Computed values

When BaLaMgSbO6 (F-43m) is calculated with HSE06, the calculated band gap is 5.2 eV.
When rhombohedral Sr<sub>7</sub>YbIr<sub>2</sub>O<sub>12</sub> (R32, rhombohedral) is calculated with r2SCAN, the calculated band gap is 0.0 eV.
We ran HSE06 on ZrSnS2 (P63/mmc) and found that its calculated band gap is 0.0 eV.
We ran HSE06 on hexagonal Sr<sub>3</sub>(BO<sub>3</sub>)P (P6<sub>3</sub>/mmc, hexagonal) and found that its calculated band gap is 2.9 eV.
When monoclinic Li<sub>4</sub>FeCr<sub>3</sub>O<sub>8</sub> (C2/m, monoclinic) is calculated with HSE06, the calculated band gap is 3.5 eV.
When tetragonal KNaTa<sub>2</sub>O<sub>6</sub> (P4/mmm, tetragonal) is calculated with r2SCAN, the calculated band gap is 2.7 eV.
We ran HSE06 on rhombohedral Ag<sub>6</sub>TeO<sub>6</sub> (R-3, rhombohedral) and found that its calculated band gap is 1.2 eV.
When triclinic C<sub>15</sub>H<sub>11</sub>NO<sub>2</sub> (P-1, triclinic) is calculated with HSE06, the calculated band gap is 3.5 eV.
When hexagonal La<sub>2</sub>YAg<sub>6</sub> (P6/mmm, hexagonal) is calculated with r2SCAN, the calculated band gap is 0.0 eV.
We ran HSE06 on monoclinic Ba<sub>2</sub>LaPuO<sub>6</sub> (P2<sub>1</sub>/c, monoclinic) and found that its calculated band gap is 3.2 eV.
When C8H36N4O16P4 (P-1) is calculated with HSE06, the calculated band gap is 7.3 eV.
When C30H28N2O14Zn3 (P-1) is calculated with r²SCAN+rVV10, the calculated band gap is 2.6 eV.